DFT results

PET-MAD-S 1.6+D3(BJ) (machine-learned potential) gives Cd1 K2 S1 Te3 Th1 (Pm, no. 6) a ΔEf of -1.3 eV atom⁻¹.